First-principles data

Ca2Al2Se5 (space group P-3m1) was studied in PET-MAD-S 1.6+D3(BJ) (machine-learned potential), where its bulk modulus equals 39 GPa.
WIr2Co (space group No. 139) was studied in MACE-MPA-0 (machine-learned potential), where its bulk modulus equals 324 GPa.